Q: What does MACE-MPA-0+D3(BJ) (machine-learned potential) give for Nb<sub>2</sub>YLaO<sub>8</sub> (No. 5)?
A: The formation enthalpy is -3.3 eV atom⁻¹.

Task: estimate the SCAN result for WTaS<sub>4</sub> (No. 187) (remark: doubtful: it includes the strain energy of another functional's geometry).
Answer: formation enthalpy -1.0 eV atom⁻¹

Task: estimate the PBE+D3(BJ) result for ordered WS<sub>1.25</sub>Se<sub>0.75</sub> (No. 8) (Cm-type order, 55% pairs of dissimilar atoms).
Answer: formation enthalpy -0.8 eV atom⁻¹

Task: estimate the DFT (PBEsol) result for AlGa<sub>3</sub>AsP<sub>2</sub>Sb (No. 38).
Answer: formation enthalpy -0.3 eV atom⁻¹